[PBE] Mg₄SSe₃ (Cm), Cm order with 46% unlike pairs (remark: doubtful: it includes the strain energy of another functional's geometry): total energy with respect to the Pm-ordered phase = -0.160 meV/atom
[r²SCAN+D3(BJ)] In2SeS (C2/m): total energy with respect to the Pm-ordered phase = 2.584 meV/atom
[PET-OMAD-S (machine-learned potential)] Ta2SSe3 (Cm) (remark: doubtful: it includes the strain energy of another functional's geometry): total energy with respect to the Pm-ordered phase = -0.380 meV/atom
[r2SCAN] TaNbO₅ (P1), P1 order with 33% unlike pairs (remark: doubtful: it includes the strain energy of another functional's geometry): total energy with respect to the Pm-ordered phase = -2.950 meV/atom